First-principles data

According to rev-vdW-DF2, Ge2Bi2S2Te3 in R3m (-0.8% (0001) biaxial strain) has a calculated band gap of 0.41 eV.
At the r2SCAN+D3(BJ) level, AlTe in C2/m shows a ρ of 4.079 g/cm^3, a mean distance to the closest neighbouring atom of 2.603 Å, a lattice parameter a of 18.00 Å, a unit-cell parameter b of 4.091 Å, a unit-cell edge length c of 10.71 Å and an angle β between the conventional lattice vectors a and c of 106.7 degrees.